DFT results

At the DFT-PBEsol level, KCaSbI6 (P312) (remark: without LO-TO splitting) shows an ω_max(Γ) of 188 1/cm. According to DFT-r2SCAN, the point defect As_Ni in δ-Al3Ni2 (P-3m1) (1 in every 18 substituted) has a near-Fermi-level density of states (DOS, window half-width ≈ 0.4 eV) of 0.226 states/eV per atom. At the TASK level, ReCr2O6 (P42/mnm) shows a net magnetization of 0.8 μB/atom. At the r2SCAN+SOC level, the (11-20) surface of BaZn2Al (R-3m) (8.8 Å film) (remark: doubtful: it includes the strain energy of another functional's geometry) shows a surface energy σ of 0.7 J/m^2. According to GAM, the (001) face of AgCu (P2_1/m) (12.0 Å thick layer) has a near-Fermi-level density of states (DOS, window half-width ≈ 0.2 eV) of 0.293 states/eV per atom. According to WC, the (110) face of MgZr2Rh (P4mm) (9.1 Å thick layer) has a work function of 3.5 eV. According to r2SCAN+SOC, the point defect Mo_Nb (next to 4 Ge, 4 Nb, 4 Ni and 1 Si) in Nb2Ni2GeSi (P4mm) (1 in every 8 substituted) has a substitution energy of 0.8 eV. According to DFT (LDA), a neutral Ir vacancy (site 2 of 3) in Ti4Ir3 (P-1) (28-atom cell) has a near-Fermi-level density of states (DOS, window half-width ≈ 0.4 eV) of 0.834 states/eV per atom. According to PBEsol+SOC, the (100) surface of RuCo2CuAl4 (I4/mmm) (3.9 Å film) has a highest spin moment of any atom of 1.163 μB and a maximum absolute site-resolved orbital moment m_orb of 0.128 μB. At the DFT-HSE06 level, the point defect V_Ti^0 in TiMnO4 (P2_1/c) (36-site supercell, all Δμ = 0 relative to the elemental phases) (remark: doubtful: it includes the strain energy of another functional's geometry) shows an E_f of 17.0 eV. According to PET-OMAD-S (machine-learned potential), the (11-20) face of Hf4SbAsP2 (P-6m2) (9.3 Å thick layer) has a surface energy σ of 1.7 J/m^2. At the r2SCAN+SOC level, the (010) surface of CaMg2Rh (Pnma) (7.8 Å film) (remark: doubtful: it includes the strain energy of another functional's geometry) shows a surface energy σ of 0.9 J/m^2. According to PBEsol+DMFT, the point defect Nb_Al (11-fold site) in Cu2Al3 (P-3m1) (1 in every 18 substituted) has a largest paramagnetic-state d-shell local moment at long times of 0.351 μB and a largest equal-time local magnetic moment of any d shell of 1.847 μB. According to SevenNet-l3i5 (machine-learned potential), TiV3O6 (R3) has a bulk modulus K of 163 GPa. At the HSE06+D3 level, Bi3SbSe2Te4 (Pm) shows an average distance d_avg from Sb to the 6 nearest atoms of 3.007 Å and an average distance d_avg from Bi to the 6 nearest atoms of 3.050 Å. According to DD-RSH-CAM, Cu2ZnSiS4 (Pmn21) has a calculated largest gap near E_F of 3.268 eV and a calculated ε(lowest unoccupied) − ε(highest occupied) of 3.268 eV. As measured, it has a band gap of 2.94 eV (orthorhombic, wurtzite-derived).